DFT results

tetragonal PdIn2 intermetallic in I4/mcm, ε_biax = +0.8% in the (100) plane | r2SCAN+rVV10+SOC | D(E) averaged from about 0.2 eV below to about 0.2 eV above EF 0.360 states/eV per atom
cubic PtPd6Cu intermetallic in Fm-3m | PBEsol | minimum optical phonon frequency ω_min at the Γ point (imaginary modes negative) 97.21 cm⁻¹ | electron-phonon coupling constant λ 0.281 | electron MFP at 300 K 7.946 nm
orthorhombic sodium lead bromide (Na2PbBr4) in Cmmm | PBEsol | hole effective mass mh* harmonically averaged over directions 1.282 mₑ | G_VRH 7.55 GPa | VRH Young's modulus 18.92 GPa | ν_VRH 0.254 | speed of sound (longitudinal, polycrystalline) 2.284 km s⁻¹
orthorhombic lanthanum nickel germanide (LaNi4Ge) in Cmmm | BEEF-vdW | V/N 15.2 Å^3/atom
rhombohedral aluminum nitride (Al5N4) in R-3m | r2SCAN+D3(BJ) | E_form -1.23 eV/atom
orthorhombic magnesium cadmium zinc selenide (MgCdZnSe3) in Imm2 | r2SCAN | hole effective mass mh* harmonically averaged over directions 0.394 mₑ
cubic palladium aluminum fluoride (PdAl2F6) in Fm-3m | r2SCAN | E_form -1.32 eV/atom
orthorhombic Ir2AgZn3 intermetallic in Cmmm | SCAN | D(E) averaged from about 0.2 eV below to about 0.2 eV above EF 0.213 states/eV per atom